Calculated properties

crystal	space group	case	method	remark	result
Ca4RhPd3	P4/mmm	-	rev-vdW-DF2	-	density of electronic states g(E) within roughly 0.4 eV on either side of the Fermi level 0.404 states/eV per atom
Ti2NbPd	P4/mmm	-	r²SCAN+SOC	-	density of electronic states g(E) within roughly 0.2 eV on either side of the Fermi level 0.836 states/eV per atom; mean Fermi speed 3.726 10⁵ m/s
Cs2BaCd2O4	C2/m	-	DFT-LDA	-	lowest zone-centre optic mode frequency (negative when imaginary) 48.17 cm⁻¹
Ga2PSb	Pmn2_1	-	PET-OMAD-S (machine-learned potential)	-	θD from elastic constants 296.4 K
PbO	P4/nmm	Rh substituting for Pb, 1 in 16	rVV10	-	net spin magnetization integrated over the cell 1 μ_B; maximum site-projected spin moment 0.585 μ_B
TiPdGe	P-6m2	(11-20) surface plane, slab thickness = 8.5 Å	r²SCAN+rVV10	doubtful: it includes the strain energy of another functional's geometry	surface energy σ 2.01 J/m²
Ca2TiO4	Fddd	-	HSE06 hybrid DFT	-	a-axis lattice constant 6.390 Å; unit-cell parameter b 10.27 Å; lattice parameter c 12.30 Å
Hf2NiCu3Al2	P3m1	-	vdW-DF3-opt2	-	density of electronic states g(E) within roughly 0.4 eV on either side of the Fermi level 0.443 states/eV per atom
GeSi8C	R3m	(11-20) surface plane, slab thickness = 7.4 Å	mBEEF	-	density of electronic states g(E) within roughly 0.2 eV on either side of the Fermi level 0.175 states/eV per atom
ZnCuSn2O6	R3	-	DFT (PBEsol)	-	formation energy -1.38 eV atom⁻¹
Ta2Ru3IrAl2	P4mm	(110) surface, 10.8 Å film	BLYP	-	computed electronic band gap 0.00 eV
CaRh3Ga2	P6/mmm	H_i^{×} defect, 36-atom cell, chemical potentials of the pure elements	MACE-MPA-0 (machine-learned potential)	-	formation energy -0.56 eV
Hf3S4Se2	P31m	-	r²SCAN+D3(BJ)	-	hole eff. mass (directional harmonic avg.) 0.736 mₑ
Mg3PtPd2Zn3	P-62m	Zn_Pd^{×} defect, 27-atom supercell	r2SCAN meta-GGA	-	avg. 1NN radial relaxation around the defect (+ outward, − inward) 0.002 Å; largest atomic shift in the host crystal 0.099 Å
Hf4NbN4	I4/m	(001) surface plane, slab thickness = 4.5 Å	HSE06 hybrid DFT	-	computed electronic band gap 0.00 eV
Y2ScInN4	Pmm2	(110) surface plane, slab thickness = 8.4 Å	DFT (PBEsol)	-	electron affinity 3.20 eV